Compound & Symmetry & Case & Theory & Result \\
\hline
Fe₆GeB₂ & C2/m, no. 12 & - & r2SCAN, harmonic & lowest zone-center optical phonon frequency from r2SCAN (imaginary modes shown as negative) 103 cm^-1; r2SCAN wavenumber of the highest optical mode at Γ excluding the non-analytical term 824 cm^-1; minimum r2SCAN phonon frequency at cell-doubling zone-boundary points (negative if imaginary) 52 cm^-1; r²SCAN minimum phonon frequency (negative if imaginary, otherwise set to 0) 0 cm^-1; max. phonon freq. (r2SCAN) 832 cm^-1; centre of gravity of the r²SCAN vibrational density of states 299 cm^-1 \\
PtCrO₄ & I4₁md, no. 109 & - & r²SCAN & largest atomic magnetic moment 1.94 Bohr magnetons; J_s 0.38 T; magnitude of the spin polarization at the Fermi level 100 %; min(E_non-FM) − E_FM 47 meV per magnetic atom \\
KMgBO3 & P213 & ion: K, by: vacancy, directions: 1 & r2SCAN (on a learned potential's structures, which DFT didn't relax again where its forces were small, with any size correction from that potential's own relaxations) & diffusion barrier of potassium vacancies along the easiest route 0.62 eV \\
nickel ultraphosphate & P2₁/c, no. 14 & - & r2SCAN+U+rVV10 & ΔH_f -2.2 eV per atom \\
Ti₂CrRh(212) slab & P4/mmm, no. 123 & - & r²SCAN & E_vac − E_F 3.9 eV \\
NaRhTe2 & P-3m1 & (10-12) surface & r²SCAN & valence band maximum below the vacuum level 4.3 eV \\
Mn2V3O8 & Pca21 & - & r2SCAN+U & calculated smallest valence-to-conduction band separation at the same k-point 0.71 eV \\
SiN2 & Pa-3 & - & derived from the RPA on the volume (on r2SCAN's orbitals) & ρ_RPA 4.246 g/cm^3 \\
Zr₃Mn₂Ga₆ & Pmmn, no. 59 & - & r²SCAN & largest atomic magnetic moment 3.49 Bohr magnetons; J_s 0.00 T; magnitude of the spin polarization at the Fermi level 0.00 %; min(E_non-FM) − E_FM -28 meV per magnetic atom \\
TbSc2 & R-3m & (10-11) surface & r²SCAN & E_vac − E_F 3.4 eV \\
Ca₅Al₂Bi₆ & Pbam, no. 55 & - & r²SCAN & mean atomic volume 31 Å^3/atom \\
ScIrO₄(101) slab & P2/c, no. 13 & - & r²SCAN & E_vac − E_F 6.3 eV \\